BPSG with an atomic ratio B:P:Si = 3:2:14 (modeled as Si28B6P4O75), reaction B-O + H2O → B-OH + H-O of one molecule with one B-O bond, at one 1.37 Å bond picked for a low transition state, with the attacked B bonded to 3 O, and the leaving O to 1 B and 1 Si at an angle of 123° to the bond, at the transition state; r2SCAN+rVV10 (remark: the glass is a bond-switching model); q_Bader(attacked B) 2.45 e; q_Bader(leaving O) -1.51 e; Bader charge on the O atom of the molecule -1.45 e; Bader charge on the transferred H atom 0.66 e
am-InGaZnO4 with a surface OH concentration of 6.9 per nm², surface O atom (bonded to H and Ga, and to Zn of the adsorbate; donating an H bond to O; 0.2 Å above the adsorbate-free surface's top heavy atom) beside intact adsorbed ZnMe2, 0.86 nm⁻² coverage; r2SCAN+rVV10 (remark: one small patch, and a learned potential made the glass; the surface is metastable, as it has a lower form); r(O-H) 0.98 Å; r(O-Ga) 1.81 Å; r(O_surf–Zn_ads) 2.12 Å; donated H-bond length (H···O) 1.89 Å
reaction Al(Me-amd)(CH3)2* → Al(Me-amd)(CH3)* + CH3* on Cu(111), Me-amd: N,N'-dimethylacetamidinate; harmonic transition-state theory on RPBE//rev-vdW-DF2 (remark: the reactant is unbound in this method, so this means little); log10 k_fwd (s⁻¹) at 200 °C 9.7; log10 k_fwd (s⁻¹) at 300 °C 10.4; log10 k_fwd (s⁻¹) at 400 °C 10.8
β-Si3N4(0001) with 6.0 NH2/nm² and 6.0 NH/nm², band of the symmetric C-H stretch of CH3 bonded to C (3 modes per cell) at the reacting site after the step N-H* + Hf(NEtMe)4 → N-Hf(NEtMe)3* + HNEtMe, 1.5 nm² surface cell; rev-vdW-DF2 (remark: not checked against measurements; the product may have lower forms); out-of-plane IR intensity per cell 19 km/mol